| crystal | symmetry | functional | remark | energy of mixing from V3MoO6 and Ta3MoO6 in the R3 structure [meV/atom] |
|---|---|---|---|---|
| rhombohedral Ta₂VMoO₆ | R3 | WC | doubtful: it includes the strain energy of another functional's geometry | -60.38 |